Computed values

crystal; symmetry; method; result
ZnSe2O5; Pbcn; r2SCAN; "m*_h,∥c 0.66 m₀; b-axis hole effective mass 2.3 m₀; effective mass of holes in the a direction 3.9 m₀"
Cs2NaSnSb2; Ibam; r2SCAN+rVV10; "Cs 5p orbital occupancy per atom 6.0; mean energy of the filled cesium 5p states measured from the Fermi level -10.23 eV; Sn 5s orbital occupancy per atom 1.7; mean energy of the filled tin 5s states measured from the Fermi level -7.12 eV; Sn 5p orbital occupancy per atom 2.3; Sb 5s orbital occupancy per atom 1.7"
C12H10Cl3P; C2/c; HSE06; calculated band-gap energy 4.5 eV
BaCo2O8P2; P21/c; r2SCAN+U; "m_e* (DOS) 22 m₀; N_C (300 K) 2.6e+21 cm^-3; ΔE to next CB (same spin) 0.00 eV; hole eff. mass 9.2 m₀; hole DOS mass m_dh 8.4 m₀; hole effective density of states (Nv) at 300 K 6.1e+20 cm^-3"